Task: estimate the DFT (r2SCAN) result for Fr4CuBr3 in Cmmm.
Answer: shear modulus (VRH average) 4.45 GPa, polycrystalline Young's modulus (Hill) 11.64 GPa, Poisson's ratio (Voigt–Reuss–Hill average) 0.309, polycrystalline longitudinal elastic wave velocity v_l 1.836 km s⁻¹, S-wave velocity of the polycrystalline material 0.965 km s⁻¹ and Debye temperature Θ_D from the average sound velocity 86.10 K

Q: What does hybrid DFT (HSE06) give for Cu2B2S2TeSe in C2?
A: The shear modulus (VRH average) is 49.88 GPa, the polycrystalline Young's modulus (Hill) is 126.8 GPa, the E_mix (ref. CuBSSe and CuBSTe, both I212121) is 8.994 meV atom⁻¹, the Poisson's ratio (Voigt–Reuss–Hill average) is 0.271, the polycrystalline longitudinal elastic wave velocity v_l is 5.500 km s⁻¹ and the S-wave velocity of the polycrystalline material is 3.083 km s⁻¹.